Computed values

ordered Si0.5Ge0.5 [P3m1], Sb_Ge center (site 1 of 3), substitution level 1/12
functional: DFT-PBEsol
lattice parameter along the a axis: 3.953 Å
unit-cell parameter c: 9.597 Å
average nearest-neighbor distance at the 4-coordinate dopant site: 2.583 Å
relative change in volume per atom: 1.737 %

GaAs, (10-10) film, about 10 Å thick, with N for the outermost As
functional: DFT (LDA)
avg. NN distance r_NN: 2.178 Å
z_max − z_min of the atomic positions: 6.532 Å
first-neighbor distance from a substitutional site to the film's host atoms: 1.831 Å

ZrTiSi2 [P21/m], (010) surface, 3.7 Å film
functional: BLYP
work function φ: 3.4 eV

GeS2 [P42/nmc], sheet, 4 layers thick
functional: PBE+D3(BJ)
calculated minimum vertical band gap: 1.366 eV

Hf3ZrS4Se4 [Pm], sheet, number of layers: 1
functional: PBE+D3(BJ)
directionally averaged hole effective mass (harmonic mean): 0.200 m₀

Mg2AsI [P3m1], neutral I vacancy, under -0.75% of biaxial strain in the (0001) plane (on the ordered crystal's own axes), 36-atom cell, from the pure elements
functional: DFT-PBEsol
E_f: 3.4 eV

TiTaSi2 [R-3m]
functional: DFT-PBE
E_f: -0.3 eV per atom

SrMg2N2 [P-3m1], (11-20) surface, 5.5 Å film
functional: hybrid DFT (HSE06)
calculated bandgap: 0.9 eV

ScTaN2 [P63/mmc], C substituting for N, 1 in 16
functional: DFT (r2SCAN)
substitutional energy: 2.1 eV

1T-TiSSe [P3m1]
functional: PET-OMAD-S (machine-learned potential)
remark: doubtful: it includes the strain energy of another functional's geometry
E_f: -1.3 eV per atom

β-Si3N4 [P63/m], N_i^0 center, Si-rich environment, 28 atoms per supercell
functional: PET-OMat-S (machine-learned potential)
E_f: 7.0 eV

ordered Sn0.5Si0.5O2(100) [P-421m], 4.5 Å thin film
functional: DFT-PBE
avg. NN distance r_NN: 1.700 Å
film thickness measured between the outermost atomic centers: 4.055 Å
minimum atomic pair distance r_min: 1.639 Å